Calculated properties

Rb2LiYP2 (space group P-4m2)
functional: r2SCAN
high-frequency dielectric constant ε∞ (r2SCAN): 5.38

CsKCdO2 (space group C2/c)
functional: r2SCAN
high-frequency dielectric constant ε∞ (r2SCAN): 3.52

ZnAl2Te4 (space group I-42m)
functional: r2SCAN
high-frequency dielectric constant ε∞ (r2SCAN): 6.82

double perovskite Cs2NaScBr6
functional: r2SCAN
high-frequency dielectric constant ε∞ (r2SCAN): 3.17

Ra(PF6)2 (space group P-1)
functional: r2SCAN
high-frequency dielectric constant ε∞ (r2SCAN): 1.99

LiSi2N3 (space group Cmc21)
functional: r2SCAN
high-frequency dielectric constant ε∞ (r2SCAN): 4.02

Hg2GeS4 (space group I-4)
functional: r2SCAN
high-frequency dielectric constant ε∞ (r2SCAN): 7.24

Al4AsP3 (space group Pm)
functional: r2SCAN
high-frequency dielectric constant ε∞ (r2SCAN): 7.57

K2PtAs2Se6 (space group P-3)
functional: r2SCAN
high-frequency dielectric constant ε∞ (r2SCAN): 8.26

SrHgSiS4 (space group I-4)
functional: r2SCAN
high-frequency dielectric constant ε∞ (r2SCAN): 5.45

Li2Y2CdTe5 (space group P3m1)
functional: r2SCAN
high-frequency dielectric constant ε∞ (r2SCAN): 7.33

Ba2SrPb2O7 (space group Cm)
functional: r2SCAN
high-frequency dielectric constant ε∞ (r2SCAN): 5.27

Li3NbO4 (space group Pmn21)
functional: r2SCAN
high-frequency dielectric constant ε∞ (r2SCAN): 3.03

Li2TiO3 (space group C2/m)
functional: r2SCAN
high-frequency dielectric constant ε∞ (r2SCAN): 4.38

LuAuO2 (space group R-3m)
functional: r2SCAN
high-frequency dielectric constant ε∞ (r2SCAN): 5.44

Tl4TeO5 (space group P-1)
functional: r2SCAN
high-frequency dielectric constant ε∞ (r2SCAN): 6.77

LiN3 (space group C2/m)
functional: r2SCAN
high-frequency dielectric constant ε∞ (r2SCAN): 2.76

BaAuSeF (space group Cmme)
functional: r2SCAN
high-frequency dielectric constant ε∞ (r2SCAN): 5.40

BiAlO3 (space group Cm)
functional: r2SCAN
high-frequency dielectric constant ε∞ (r2SCAN): 5.23

ZrTiN2Cl2 (space group Pmm2)
functional: r2SCAN
high-frequency dielectric constant ε∞ (r2SCAN): 6.13

Bi2Si2O7 (space group P21/c)
functional: r2SCAN
high-frequency dielectric constant ε∞ (r2SCAN): 3.87

RbTaF6 (space group P42/mcm)
functional: r2SCAN
high-frequency dielectric constant ε∞ (r2SCAN): 1.97

Mg(ClO4)2·2H2O (space group C2/m)
functional: r2SCAN
high-frequency dielectric constant ε∞ (r2SCAN): 2.29

K2PdTe2 (space group Immm)
functional: r2SCAN
high-frequency dielectric constant ε∞ (r2SCAN): 6.92

ZnGaSbTe (space group R3m)
functional: r2SCAN
high-frequency dielectric constant ε∞ (r2SCAN): 11.11

Zn5Te4S (space group I-4m2)
functional: r2SCAN
high-frequency dielectric constant ε∞ (r2SCAN): 7.45

LiAlSiO4 (space group Pc)
functional: r2SCAN
high-frequency dielectric constant ε∞ (r2SCAN): 2.44

Ba2P2S6 (space group R-3m)
functional: r2SCAN
high-frequency dielectric constant ε∞ (r2SCAN): 4.96

B5SeS4 (space group C2/m)
functional: r2SCAN
high-frequency dielectric constant ε∞ (r2SCAN): 5.33

NaBeP (space group P63/mmc)
functional: r2SCAN
high-frequency dielectric constant ε∞ (r2SCAN): 6.56

K2Cd(N3)4 (space group C2/m)
functional: r2SCAN
high-frequency dielectric constant ε∞ (r2SCAN): 2.65

antifluorite Li2Po
functional: r2SCAN
high-frequency dielectric constant ε∞ (r2SCAN): 5.29